Simulation summary

In₂SbGa₆Al₃P₁₂ [C2, monoclinic] | PET-OMAD-S (machine-learned potential) | E_f -0.30 eV atom⁻¹
dipalladium silicide (Pd₂Si) [P31m, trigonal], Hᵢ⁰, 27-site supercell, μ_Si at the Si-rich limit | r2SCAN (remark: doubtful: it includes the strain energy of another functional's geometry) | formation energy 0.88 eV
CrF3 [R-3c] | PBE | maximum local spin moment 2.828 Bohr magnetons [expt.: ordered moment = 3 μB (for Cr, 4.2 K)]
lithium aluminum silicide (LiAlSi) [P4/nmm, tetragonal], (001) surface, t_film = 13.2 Å | r2SCAN+D3(BJ) (remark: doubtful: it includes the strain energy of another functional's geometry) | surface energy per unit area 0.57 J m-2